Computed values

Calculations on a two-atom system of uncharged F and Tc in free space (lowest electronic state found, relative to the separate atoms) with scalar-relativistic CCSD(T) (remark: not checked against measurements; less sure, as one determinant describes the pair poorly) yield an interaction energy (1.6 Å apart) of -2.575 eV.
Calculations on a two-atom system of uncharged Ni and Au in free space (lowest electronic state found, relative to the separate atoms) with scalar-relativistic MP2 (remark: not checked against measurements) yield an interaction energy (0.9 Å apart) of 268.0 eV, an interaction energy (1 Å apart) of 165.0 eV, an interaction energy (1.1 Å apart) of 103.6 eV, an interaction energy (1.2 Å apart) of 64.79 eV, an interaction energy (1.3 Å apart) of 40.69 eV and an interaction energy (1.4 Å apart) of 24.83 eV.